{"compound": "NiO2", "system": "two-dimensional (2D) nanosheet", "method": "optB88-vdW", "electron affinity [eV]": 7.3}
{"compound": "Mg8SiSn3", "space_group": "No. 221", "system": "gallium atom occupying a tin lattice site, substitution level 1/6", "method": "HSE", "remark": "doubtful: it includes the strain energy of another functional's geometry", "substitution energy [eV]": 0.5}